[r²SCAN] Ba3Al7Si16 (barium aluminum silicide) [No. 218], (100) slab: E_surf = 1.0 J/m^2
[r²SCAN] HfZr5N8 (hafnium zirconium nitride) [No. 166]: magnetic moment per atom = 0.0 μ_B/atom
[r²SCAN] Ra3Ba4AcCoHf7O24 [P3]: mass density = 8.85 g/cm3, decomposition energy ΔEd (compound minus competing phases) = 36 meV per atom, cohesive energy (E_coh) = 6.78 eV atom⁻¹
[r²SCAN] CdBe3Se4 (cadmium beryllium selenide) [No. 121], (102) slab: E_surf = 0.4 J/m^2
[derived from AMSET without the carriers' screening of phonons (r²SCAN's bands fitted to HSE06's, with spin-orbit coupling), and from the phonons' Boltzmann equation (r²SCAN)] LaMo3O6 (lanthanum molybdenum oxide) [No. 2], temperature: 900, bands: hse06, carriers: electrons, doping: 19: figure of merit zT at 900 K and optimal electron doping, with κl scaled from its 300 K value = 0.11
[r²SCAN] MgGe3P2 [I-4m2], (103) surface: E_surf = 0.8 J/m^2
[HSE] Tl2PbVO4 (thallium lead vanadium oxide) [No. 11], temperature: 300: 4ph share of the total scattering rate of heat-carrying phonons at 300 K (HSE06 phonon BTE) = 14.8 %, Λ at κ_cum/κL = 0.5 (HSE06 phonon BTE, 300 K) = 9.6 nm
[r²SCAN+rVV10] Ca2Cu2I5O [No. 12]: elastic shear modulus = 9 GPa, Young's modulus = 24 GPa